Computed values

Q: What does transition-state theory on r2SCAN+rVV10 give for bis(acetylacetonato)dicarbonylruthenium adsorbed on amorphous TiO2 surface with an OH density of 4.1 nm⁻² (1.46 nm² cell) (remark: not checked against measurements; a lower, reacted state exists; one patch of a glass that a learned potential made)?
A: The Arrhenius activation energy E_a,des for desorption of the intact molecule, T = 250 °C is 1.20 eV, the log10(A_des / s⁻¹) for molecular desorption at 250 °C is 20.3, the log10 of the rate coefficient for molecular desorption in s⁻¹ at 150 °C is 6.0, the log10 of the rate coefficient for molecular desorption in s⁻¹ at 250 °C is 8.8, the log10 of the rate coefficient for molecular desorption in s⁻¹ at 350 °C is 10.6 and the log10 of the rate coefficient for molecular desorption in s⁻¹ at 450 °C is 11.9.

Task: estimate the r2SCAN+rVV10 result for the reaction HfCl4 → HfCl3* + Cl* at a full inhibitor layer of isopropanol (bound by iPrOH + OH* → C3H7O* + H2O; 5.0 per nm²) on amorphous HfO2 surface with an OH density of 6.7 nm⁻² (1.19 nm² cell) (remark: not checked against measurements; includes a rearrangement of the surface; one patch of a glass that a learned potential made; other bonds change too).
Answer: ΔE_rxn (separated reactants → adsorbed products) -0.74 eV

Q: What does transition-state theory on r2SCAN+rVV10 give for the reaction CH3S* → CH3* + S* at a full inhibitor layer of methanethiol (bound by MeSH → CH3S* + ½ H2; 8.1 per nm²) on bare W(110) surface (1.48 nm² cell) (remark: this method missed its lab check on layers' densities and losses; a higher saddle may lie on the way; other bonds change too; the product can fall back, so it assumes a further step that takes 1 s; the products may lie far above their lowest places; with estimated vibrations)?
A: The log10 of the net rate per site in s⁻¹ at 150 °C, ignoring competing reactions is -1.1, the log10 of the net rate per site in s⁻¹ at 250 °C, ignoring competing reactions is -0.9, the log10 of the net rate per site in s⁻¹ at 350 °C, ignoring competing reactions is -0.9 and the log10 of the net rate per site in s⁻¹ at 450 °C, ignoring competing reactions is -0.8.

Task: estimate the optB88-vdW//r2SCAN+rVV10 result for diethylzinc adsorbed on a full inhibitor layer of aniline (bound by aniline → C6H6N* + ½ H2; 4.5 per nm²), less one molecule per cell, on clean (100) surface of TiN (1.78 nm² cell) (remark: not checked against measurements; its electronic state is in doubt).
Answer: adsorption energy for molecular (undissociated) adsorption, negative if favourable -0.96 eV

Q: What does transition-state theory on optB88-vdW//r2SCAN+rVV10 give for the reaction [C4H9S]* + Ru(tmm)(CO)3 → [C4H9S]Ru(tmm)(CO)2* + CO (Ru(tmm)(CO)3 = tricarbonyl(trimethylenemethane)ruthenium) at a full inhibitor layer of butanethiol (bound by BuSH → C4H9S* + ½ H2; 5.0 per nm²), less one molecule per cell, on (110)-oriented Mo with a (2×1) superstructure of O in threefold hollows (one O per two surface Mo atoms) (1.82 nm² cell, gas at 10 Pa) (remark: not checked against measurements; a higher saddle may lie on the way; an unconfirmed saddle; the reference layer relaxed to a lower form; with estimated vibrations)?
A: The k_B T² d ln k/dT for the reaction from the adsorbed state at 250 °C is 2.13 eV, the base-10 logarithm of the unimolecular rate constant from the adsorbed state in s⁻¹ at 250 °C is -8.0, the log10(k_rev/s⁻¹) at 250 °C is 9.2 and the log10 of the reactive sticking coefficient at 250 °C is -20.6.

Task: estimate the r2SCAN+rVV10 result for the reaction [C2H3O2]* + HfCp(OMe)3 → OMe* + [C2H3O2]Hf(C5H5)(OMe)2* (HfCp(OMe)3 = (cyclopentadienyl)trimethoxohafnium) at a full inhibitor layer of acetic acid (bound by AcOH → C2H3O2* + ½ H2; 6.7 per nm²), less one molecule per cell, on bare Cu(111) (1.48 nm² cell).
Answer: shorter reacting Hf-O distance at the transition state 2.23 Å, longer reacting Hf–O bond distance at the saddle point 3.51 Å and interatomic distance between the reacting oxygen and copper atoms at the transition state 1.89 Å

Q: What does rev-vdW-DF2//r2SCAN+rVV10 give for H2 adsorbed on β-Si3N4(0001) with 6.0 OH and 6.0 NH per nm², carrying the product of Ru(chd)(CO)3 → Ru(chd)(CO)2* + CO (1.50 nm² cell) (remark: not checked against measurements; the reference surface relaxed to a lower form; the slab has a lower form)?
A: The adsorption energy for molecular (undissociated) adsorption, negative if favourable is -0.07 eV.

Q: What does rev-vdW-DF2//r2SCAN+rVV10 give for the reaction Ru(tmm)(CO)3 → Ru(tmm)(CO)2* + CO (Ru(tmm)(CO)3 = tricarbonyl(trimethylenemethane)ruthenium) at a full inhibitor layer of pyridine (bound by pyridine → pyridine*; 1.9 per nm²), less one molecule per cell, on model ruthenium native oxide, disordered RuO2 on Ru(0001), OH density 3.8 per nm² (1.57 nm² cell) (remark: not checked against measurements; from a constrained structure, not a true saddle; its electronic state is in doubt; one patch of a glass that a learned potential made; the products lie above the transition state)?
A: The apparent barrier (transition state vs. separated reactants) is 0.25 eV and the increase in TS energy caused by the inhibitor, relative to the uninhibited surface, each at its best site is -0.34 eV.

Q: What does transition-state theory on r2SCAN+rVV10 give for (cyclopentadienyl)trimethoxohafnium adsorbed on clean (001) surface of C54-type TiSi2 (1.57 nm² cell) (remark: not checked against measurements; the slab has a lower form)?
A: The Arrhenius activation energy E_a,des for desorption of the intact molecule, T = 250 °C is 3.46 eV, the log10(A_des / s⁻¹) for molecular desorption at 250 °C is 22.5, the log10 of the rate coefficient for molecular desorption in s⁻¹ at 150 °C is -18.8, the log10 of the rate coefficient for molecular desorption in s⁻¹ at 250 °C is -10.9, the log10 of the rate coefficient for molecular desorption in s⁻¹ at 350 °C is -5.5 and the log10 of the rate coefficient for molecular desorption in s⁻¹ at 450 °C is -1.7.

Q: What does optB88-vdW//r2SCAN+rVV10 give for the reaction [C6H6N]* + GaCl3 → Cl* + [C6H6N]GaCl2 at a full inhibitor layer of aniline (bound by aniline + OH* → C6H6N* + H2O; 4.5 per nm²), less one molecule per cell, on amorphous Al2O3 surface with an OH density of 7.2 nm⁻² (1.11 nm² cell) (remark: not checked against measurements; one patch of a glass that a learned potential made; the slab has a lower form)?
A: The E(separated products) − E(separated reactants) is 0.44 eV.

Task: estimate the transition-state theory on rev-vdW-DF2//r2SCAN+rVV10 result for the reaction Ru(EtCp)2 → C14H17Ru* + H* (by C-H scission; Ru(EtCp)2 = bis(ethylcyclopentadienyl)ruthenium) at a full inhibitor layer of bis(dimethylamino)dimethylsilane (bound by SiMe2(NMe2)2 → SiC6H17N2* + ½ H2; 0.7 per nm²) on bare Co(0001) (1.47 nm² cell, gas at 10 Pa) (remark: not checked against measurements; the inhibitors move aside, over an unknown barrier; with estimated vibrations).
Answer: k_B T² d ln k/dT for the reaction from the adsorbed state at 250 °C 0.15 eV and base-10 logarithm of the unimolecular rate constant from the adsorbed state in s⁻¹ at 250 °C 11.6

Q: What does transition-state theory on r2SCAN+rVV10 give for the reaction O-H* + MoCl5 → O-MoCl4* + HCl at a full inhibitor layer of acetic acid (bound by AcOH + OH* → C2H3O2* + H2O; 4.1 per nm²), less one molecule per cell, on amorphous MoO3 with 4.1 OH per nm² (a model of molybdenum's native oxide) (1.46 nm² cell, gas at 10 Pa) (remark: not checked against measurements; from a constrained structure, not a true saddle; one patch of a glass that a learned potential made; the products lie above the transition state; the reference layer relaxed to a lower form; with estimated vibrations)?
A: The k_B T² d ln k/dT for the reaction from the adsorbed state at 400 °C is 0.42 eV, the log10 of the attempt frequency for reaction from the adsorbed state in s⁻¹ at 400 °C is 13.2 and the base-10 logarithm of the unimolecular rate constant from the adsorbed state in s⁻¹ at 400 °C is 10.1.

Q: What does rev-vdW-DF2//r2SCAN+rVV10 give for the reaction [C4H12NSi]* + Mo(MeCp)(CO)2(NO) → [C4H12NSi]Mo(MeCp)(CO)(NO)* + CO (Mo(MeCp)(CO)2(NO) = dicarbonyl(methylcyclopentadienyl)(nitrosyl)molybdenum) at a full inhibitor layer of bis(dimethylamino)dimethylsilane (bound by SiMe2(NMe2)2 + H* → SiC4H12N* + C2H7N; 2.1 per nm²), less one molecule per cell, on amorphous SiO2 surface with an OH density of 4.1 nm⁻² (1.45 nm² cell) (remark: not checked against measurements; one patch of a glass that a learned potential made; the reference layer relaxed to a lower form; the slab has a lower form)?
A: The ΔE_rxn (separated reactants → adsorbed products) is 1.10 eV and the E(separated products) − E(separated reactants) is 1.11 eV.

Q: What does transition-state theory on rev-vdW-DF2//r2SCAN+rVV10 give for the reaction [C4H6O2]H* + RuO4 → [C4H6O2]ORuO2(OH)* at a full inhibitor layer of butanoic acid (bound by nPrCOOH → C4H7O2* + ½ H2; 6.3 per nm²), less one molecule per cell, on bare Ru(0001) (1.57 nm² cell, gas at 10 Pa) (remark: not checked against measurements; an unconfirmed saddle; the adsorbed precursor is ionized, so this holds only at about one per cell; with estimated vibrations)?
A: The base-10 logarithm of the unimolecular rate constant from the adsorbed state in s⁻¹ at 250 °C is -2.9.

Q: What does transition-state theory on HSE06-D3(BJ)//r2SCAN+rVV10 give for the reaction Mo(PhEt)* + H2 → MoH(PhEt·H)* on AlN(0001), with NH2 on three in four of the top Al atoms and NH3 on the rest, carrying the product of Mo(PhEt)2 → Mo(PhEt)* + PhEt (1.00 nm² cell, gas at 10 Pa) (remark: not checked against measurements; a higher saddle may lie on the way; a lower path may exist; its electronic state is in doubt; the adsorbed and transition states count from slightly different forms of the surface; the polar slab has an unscreened field; the precursor's own reaction is doubtful; the reference surface relaxed to a lower form; with estimated vibrations)?
A: The base-10 logarithm of the unimolecular rate constant from the adsorbed state in s⁻¹ at 250 °C is 2.9.

Task: estimate the transition-state theory on optB88-vdW//r2SCAN+rVV10 result for the reaction MoCl5 → MoCl4* + Cl* at a full inhibitor layer of pyridine (bound by pyridine → C5H4N* + ½ H2; 5.2 per nm²), less one molecule per cell, on clean c-TaN(100), distorted (1.54 nm² cell, gas at 10 Pa) (remark: not checked against measurements; each molecule is taken to wait as the bound ion; from a constrained structure, not a true saddle; its electronic state is in doubt; the adsorbed precursor is ionized, so this holds only at about one per cell; the ideal slab's distortion is peculiar to this cell; the top may be a constrained point on the way into the layer; with estimated vibrations).
Answer: log10 of the forward rate per site in s⁻¹ at 400 °C, ignoring the reverse reaction 4.1

Task: estimate the optB88-vdW//r2SCAN+rVV10 result for H2 adsorbed on Si(100)-(2×1), with one H on each dimer atom, carrying the product of MoOF4 → MoOF4* (with new covalent bonds, with further changes of bonds) (1.18 nm² cell) (remark: not checked against measurements; the precursor's own reaction is doubtful).
Answer: adsorption energy for molecular (undissociated) adsorption, negative if favourable -0.07 eV

Q: What does transition-state theory on r2SCAN+rVV10 give for the reaction O-H* + MoO2Cl2 → O-MoO2Cl* + HCl on hydroxylated rutile-type SnO2(110) with 4.7 μ1-OH and 4.7 μ2-OH per nm² (1.29 nm² cell, gas at 10 Pa) (remark: this method missed its lab check on sticking probabilities; sensitive to the slab's thickness)?
A: The log10 of the net rate per site in s⁻¹ at 150 °C, ignoring competing reactions is 3.9, the log10 of the net rate per site in s⁻¹ at 250 °C, ignoring competing reactions is 3.2, the log10 of the net rate per site in s⁻¹ at 350 °C, ignoring competing reactions is 2.6 and the log10 of the net rate per site in s⁻¹ at 450 °C, ignoring competing reactions is 2.3.

Task: estimate the rev-vdW-DF2//r2SCAN+rVV10 result for the reaction C3H9OSi* + H* → C3H10OSi at a full inhibitor layer of (dimethylamino)trimethylsilane (bound by SiMe3(NMe2) + H* → SiC3H9* + C2H7N; 2.8 per nm²) on w-CoO(0001) with a bridging OH density of 5.7 × 10¹⁴ cm⁻² (Co native oxide model) (1.40 nm² cell) (remark: r2SCAN+rVV10 missed its lab check on layers' densities and losses; this method nearly closes the oxide's gap).
Answer: ΔE_r (products adsorbed on the surface) 0.82 eV, reaction energy with products at infinite separation 1.68 eV and product desorption energy 0.86 eV

Task: estimate the transition-state theory on rev-vdW-DF2//r2SCAN+rVV10 result for MoOCl4 adsorbed on bare Rh(111) surface (0.99 nm² cell, gas at 10 Pa) (remark: this method missed its lab check on desorption; a lower, reacted state exists; its electronic state is in doubt; r2SCAN+rVV10's magnetism here may be an artefact).
Answer: common logarithm of the fraction of sites occupied by the intact molecule at equilibrium at 250 °C, disregarding reactions 0.0

Task: estimate the transition-state theory on optB88-vdW//r2SCAN+rVV10 result for the reaction Ru(EtCp)2 → C14H17Ru* + H* (by C-H scission; Ru(EtCp)2 = bis(ethylcyclopentadienyl)ruthenium) on clean (110) surface of NiAl (0.92 nm² cell, gas at 10 Pa) (remark: r2SCAN+rVV10 missed its lab check on sticking probabilities; assumes that the H is carried off; crowded by its periodic images).
Answer: log10 of the net rate per site in s⁻¹ at 150 °C, ignoring competing reactions 1.2, log10 of the net rate per site in s⁻¹ at 250 °C, ignoring competing reactions 0.9, log10 of the net rate per site in s⁻¹ at 350 °C, ignoring competing reactions 0.7 and log10 of the net rate per site in s⁻¹ at 450 °C, ignoring competing reactions 0.6